Computed values

HfZrPtS6 (space group P3m1) was studied in GW (G₀W₀@PBEsol), where its calculated smallest direct gap equals 2.066 eV.

InAl4As3P2 (space group Imm2) was studied in r2SCAN meta-GGA, where its volume equals 23 Å³/atom.

TaPt5 (space group C2/m) (+1.5% (001) biaxial strain) was studied in r2SCAN meta-GGA, where its longest distance from Pt to its first shell of neighbours equals 2.934 Å and its strain normal to the (001) plane equals -1.675 %.

Within PBE0, RuBiSe (space group P21/c) is found to have a calculated band gap of 1.5 eV.

SnPb5Si2 (space group I-4) was studied in HISS, where its calculated band gap equals 0.0 eV.

Ag2PbSnCl6 (space group R3) was studied in DFT-LDA, where its shear modulus (Hill average) equals 4.48 GPa, its Young's modulus (Hill average) equals 12.78 GPa, its elastic constant C11 equals 54.81 GPa, its elastic constant C12 equals 48.56 GPa, its elastic constant C13 equals 26.57 GPa and its elastic constant C33 equals 22.39 GPa.

Within PET-OMat-S (machine-learned potential), RbCd4P2As (space group P4/mmm) is found to have a formation energy of -0.2 eV/atom.

SrAuSn3 (space group I4mm) was studied in DFT (PBEsol), where its resistivity at 300 K equals 31 μΩ cm.

AlGa2NO7 (space group Cm) was studied in SevenNet-0 (machine-learned potential), where its lowest optical phonon at the zone centre (negative if imaginary) equals -112.8 cm⁻¹.

NaLi3Te2 (space group P-4m2) was studied in MACE-MPA-0 (machine-learned potential), where its lowest optical phonon at the zone centre (negative if imaginary) equals 66.04 cm⁻¹.

HfSSe (space group P3m1) (-1.5% (0001) biaxial strain) was studied in r2SCAN+rVV10, where its volume equals 23 Å³/atom.

Within r2SCAN0, AgI3 (space group R-3m) is found to have a calculated smallest direct gap of 1.869 eV.